Simulation summary

1. Mo$_7$P (Pm$\bar{3}$): PBE volume 15 Å³/atom
2. RbCoCl3 (P4/mmm): r2SCAN+rVV10 density 3.64 g/cm³, energy above competing phases 35 meV/atom, cohesive energy 3.51 eV/atom
3. Ga$_3$O$_3$N (R$\bar{3}$m): r2SCANh computed band gap 3.3 eV
4. ferrous orthotitanate (Fe$_2$TiO$_4$) (C2/m): r2SCAN+U largest atomic moment 3.46 μB, magnetisation 0.00 T, lead of parallel spins over the best other order -20 meV per magnetic atom; vs expt.: Fe2TiO4 (phase not stated): ordered moment = 4.2 μB (for Fe, 4.2 K); Fe2TiO4 (spinel, Fd-3m): saturation moment per atom = 0.0514 μB